DFT results

With r2SCAN meta-GGA, we obtain for CuHgPO4 [C2/m] a calculated E_g (direct) of 1.66 eV and a calculated band gap with SOC of 1.56 eV.
With r2SCAN+U, we obtain for WFeLaCaO6 [P1] a calculated E_g (direct) of 1.45 eV and a calculated band gap with SOC of 1.38 eV.
Calculations on SrBa2B6O12 [R-3c] with HSE06 hybrid DFT yield a calculated E_g (direct) of 6.66 eV and a calculated band gap with SOC of 6.49 eV.
Calculations on PbNaAs [P63mc] with HSE06 hybrid DFT yield a calculated E_g (direct) of 0.89 eV, a calculated band gap with SOC of 0.07 eV and a calculated direct band gap with SOC of 0.39 eV.
Calculations on CaAc2H8 [Immm] with HSE06 hybrid DFT yield a calculated E_g (direct) of 3.47 eV, a calculated band gap with SOC of 2.39 eV and a calculated direct band gap with SOC of 3.47 eV.
With HSE06 hybrid DFT, we obtain for Ba3Sr3As4P2 [P-62m] a calculated E_g (direct) of 1.17 eV and a calculated band gap with SOC of 0.66 eV.
Calculations on TlKSe3 [Cmc21] with r2SCAN+rVV10 yield a calculated E_g (direct) of 0.65 eV and a calculated band gap with SOC of 0.43 eV.
With r2SCAN+rVV10, we obtain for C10H8Cl2CuN2 [C2/c] a calculated E_g (direct) of 1.78 eV.
With HSE06 hybrid DFT, we obtain for CoPr6Br10 [P-1] (remark: 4f levels left out) a calculated E_g (direct) of 0.82 eV.
With HSE06 hybrid DFT, we obtain for Pb2Na7KO7 [P21/c] a calculated E_g (direct) of 1.76 eV, a calculated band gap with SOC of 1.75 eV and a calculated direct band gap with SOC of 1.75 eV.
Calculations on Sr3Ce2HfN6 [C2/m] with HSE06 hybrid DFT yield a calculated E_g (direct) of 1.88 eV, a calculated band gap with SOC of 1.84 eV and a calculated direct band gap with SOC of 1.84 eV.
Experimentally, BiOI (P4/nmm) has a smallest direct gap of 1.94 eV (298 K, optical absorption) and a band gap of 1.73 eV. Calculations on tetragonal BiOI [P4/nmm] with HSE06 hybrid DFT yield a calculated E_g (direct) of 2.63 eV, a calculated band gap with SOC of 1.89 eV and a calculated direct band gap with SOC of 1.96 eV.
Calculations on C13H13N5O6 [P-1] with HSE06 hybrid DFT yield a calculated E_g (direct) of 3.12 eV and a calculated band gap with SOC of 3.07 eV.
Calculations on CuLaF6 [R-3m] with HSE06 hybrid DFT yield a calculated E_g (direct) of 4.01 eV.
With HSE06 hybrid DFT, we obtain for LuO2H2Cl [Pnma] a calculated E_g (direct) of 6.42 eV and a calculated band gap with SOC of 6.41 eV.
Calculations on HgAgPO4 [Fdd2] with HSE06 hybrid DFT yield a calculated E_g (direct) of 2.15 eV, a calculated band gap with SOC of 1.85 eV and a calculated direct band gap with SOC of 2.13 eV.